Computed values

* the gas-phase abstraction IrH(PF3)4 + NH2 → Ir(PF3)4 + NH3: ωB97X-D3(BJ) R_Ir–H (reacting bond in reactant 1) 1.63 Å, Mayer bond index for the Ir-H bond that reacts in the first reactant 0.72, atomic charge of Ir in the first reactant from Hirshfeld population analysis -0.23 e